OH-terminated α-cristobalite SiO2(101) bearing 4.9 single Si–OH groups per square nanometer, C atom (in C8H17N2Ni; bonded to 2 N and C) of the adsorbed product of the step O-H* + Ni(iPr-amd)2 → O-Ni(iPr-amd)* + HiPr-amd (iPr-amd = N,N'-diisopropylacetamidinato), areal coverage of 0.61 per square nanometer by PBEsol ΔSCF on r2SCAN+rVV10 geometries (remark: not checked against measurements; the product may have lower forms; less sure, as electrons probably drifted into a level that the hole pulls down) -> C 1s chemical shift referenced to the carbon atom bonded to 4 H in the free CH4 molecule 1.49 eV
ZnTe, boron replacing zinc, 1×10²⁰ cm⁻³ of defects in the +1 charge state, neglecting phonon-carrier scattering by PBEsol (partly with r2SCAN force constants) + T-matrix and Boltzmann transport (remark: the same calculation in r2SCAN missed its lab check on dopants that give free carriers; the defect's scattering is probably a little low) -> average phonon-defect scattering rate at 0.5 THz 0.069 ns⁻¹, average phonon-defect scattering rate at 1 THz 2.5 ns⁻¹, average phonon-defect scattering rate at 1.5 THz 25 ns⁻¹, average phonon-defect scattering rate at 2 THz 60 ns⁻¹
alpha-Al2O3 [R-3c, no. 167], calcium replacing aluminum complexed with the copper interstitial, charge +2, spin 1, about C1 symmetry, nucleus: O with 1 Cu at 1.92 Å and 4 Al at 1.93 to 2.13 Å, 1.92 Å from the atom with the most spin by hybrid DFT (HSE06) -> ¹⁷O isotropic hyperfine coupling constant -18.7 MHz, ¹⁷O anisotropic hfi parameter (A∥ − a)/2 -14.6 MHz, ¹⁷O nuclear quadrupole coupling e²Qq/h -3.33 MHz, EFG asymmetry parameter η 0.89, atomic spin population (Voronoi partitioning) 0.153 electrons, PAW-sphere s spin population of the atom 0.006 electrons
4H-SiC(0001) with 1 ML of OH atop the surface Si atoms, band of the O-H stretch of hydrogen-bonded OH bonded to Si (7 modes per cell) at the reacting site before the step O-H* + Hf(NMe2)4 → O-Hf(NMe2)3* + HNMe2, 1.0 nm² surface cell by r2SCAN+rVV10 (remark: an idealized termination) -> ω_harm (lowest mode of the band) 3639 cm⁻¹, highest harmonic frequency in the band 3660 cm⁻¹
the second intermediate in the aqueous cleavage of the Si-N bond of Si(NHSiH3)(NH2)2-NHSiH3 (a cluster model of silicon nitride) by H2PO4⁻, 3 further explicit waters, etchant at 1 mol/L, associative path; at this point: adduct by ωB97M-V/SMD//B3LYP-D4 -> Si-N WBO (bond to leaving group) 0.71, q_IAO(central Si) 1.73 e, IAO charge q(N) of the leaving atom -1.19 e, Si-O Wiberg bond order (new bond) 0.67
pristine Si(001)(2×1), gain peak (mostly the antisymmetric P-H stretch of PH2 bonded to Ge) in the infrared difference spectrum (after less before, reacting groups only, field normal to the surface, 20 cm-1 line width) of the step PH3(g) → PH2* + H* (at the two atoms of one dimer (bare Ge and bare Ge)), 2.4 nm² surface cell by r2SCAN+rVV10 (remark: not checked against measurements; the product may have lower forms) -> IR intensity increase ΔI per cell, as one line of the same peak height 2.4 km/mol
ZrSiO4 [I4_1/amd, no. 141], fluorine replacing oxygen complexed with the oxygen vacancy, charge 0, spin 1/2, about Cs symmetry, nucleus: Zr with 7 O at 2.08 to 2.29 Å and 1 F at 2.09 Å, 4.37 Å from the atom with the most spin by PBEsol on HSE06 geometries (remark: hardly checked against measurements for such a metal; this charge is never the stable one; the orbital term is left out, and may be large; the isotropic part lacks core polarization) -> axial hyperfine parameter b of ⁹¹Zr (defined by A∥ = a + 2b) -1.26 MHz
gaseous Bi(OMe)3, name: trimethoxobismuth by binary-encounter-Bethe (BEB) theory on G0W0 levels//ωB97X-D3(BJ) (remark: this method missed its lab check) -> maximum total electron ionization cross section σ_max 19.3 Å²
TaSi2 [P6222], S trapped at a vacancy of Ta, S next to 5 Si and 1 Ta by RPBE on rescaled r2SCAN geometries (remark: not checked against measurements) -> vacancy trapping energy of interstitial sulfur neglecting zero-point energy (positive when trapping is favorable) 3.71 eV, trapping energy of interstitial sulfur at the vacancy (positive if trapping is favourable, including r2SCAN zero-point energy) 3.72 eV
amorphous form of Ga2O3, Ga atom (bonded to 4 O; 2.49 Å from the defect) at interstitial H (charge -1; as H on metal; nearest metals Ga at 1.6 Å, Ga at 2.5 Å, Ga at 3.0 Å, Ga at 3.2 Å and Ga at 3.3 Å) by DFT (r2SCAN) (remark: such values missed their lab check; a learned potential made the glass; usually not the lowest form at this charge; includes a lasting rearrangement of the glass) -> quadrupole interaction constant C_Q of the ⁷¹Ga nucleus -19.3 MHz, EFG asymmetry parameter η 0.20
reaction Ni(Me-amd)2* → Ni(CH3NC(CH3)NCH2)(Me-amd)* + H* on Al-terminated Ni2Al3(10-11), Me-amd: N,N'-dimethylacetamidinate by optB88-vdW//rev-vdW-DF2 (remark: the same calculation in rev-vdW-DF2 missed its lab check; the barrier may be too low, as DFT didn't follow the whole path) -> ETS − EIS, with the adsorbed reactant as initial state 1.32 eV, ETS relative to the gas-phase reactant -4.24 eV
intermediate for Al-N bond breaking in aqueous HF etching of AlN (cluster model AlCl2(H2O)-NH2), 3 further explicit waters, etchant at 1 mol/L, a path on which the metal first binds the new group; at this point: with the bond whole and a new group other than water on the metal by ωB97M-V/SMD//B3LYP-D4 -> Al-N WBO (bond to leaving group) 0.36, q_IAO(central Al) 1.24 e, IAO charge q(N) of the leaving atom -0.80 e, Al-F Wiberg bond order (new bond) 0.43
Si dangling bond back-bonded to three O atoms near the SiO2/Si(001) interface, 3.1 Å into the amorphous SiO2 from interface 1, total charge 0, reaction: Si• + HCl → Si-Cl + H by HISS (remark: one path at one site in one model; not checked against measurements) -> forward energy barrier 0.59 eV, reverse barrier 1.01 eV, energy difference between final and initial states, E_f − Ei -0.41 eV
S impurity at the hcp Ru (11-24)[1-100] symmetric tilt GB, interstitial solute, N/A = 3.1 nm⁻² by LAK + Landauer transport (remark: the same calculation in r2SCAN missed its lab check on pure metals' clean boundaries; may not be converged) -> additional specific resistance due to the solute -0.115 fΩ m², resistance–area product (RA) 0.634 fΩ m², 1 − T̄ (T̄ = mean electron transmission probability) 52.8 %, area-normalised Landauer conductance, G/A 0.8335 ×10¹⁵ S/m²
cleavage of the Si–Si bond in the Si cluster model Si(OH)3-SiH(SiH3)2 by aqueous HF2⁻, associative pathway, 3 additional explicit waters, etchant concentration 1 mol/L by PBE0-D3(BJ)/SMD//B3LYP-D4 (remark: this method missed its lab check) -> ΔG‡ at 25 °C (maximum rise in G from the reactants or any prior minimum) 50.5 kJ/mol, decadic logarithm of the Eyring–Polanyi rate per bond in s⁻¹ at 25 °C with etchant at 1 mol dm⁻³ 4.0
amorphous In-Ga-Zn-O (In:Ga:Zn = 1:2:1), O atom (bonded to 2 In and 1 Zn; 2.78 Å from the defect) at an O vacancy (charge +2; the missing O was bonded to 2 Ga and 2 Zn; nearest metals Ga at 2.1 Å, Zn at 2.2 Å, Zn at 2.5 Å, Ga at 2.6 Å and Ga at 3.4 Å) by DFT (r2SCAN) (remark: not checked against measurements; a learned potential made the glass; without the cell's charged background, about 0.2 eV higher per unit of positive charge; with the core hole its sign may differ) -> initial-state contribution to the O 1s binding energy shift from the average over O atoms in the defect-free film -0.14 eV, initial-state O 1s core-level shift (CLS) from the same atom's binding energy in the pristine structure 0.29 eV